Computed values

With DFT (r2SCAN), we obtain for an orthorhombic Mo2 W1(001) slab (Fmmm) a surface energy of 3.06 J/m².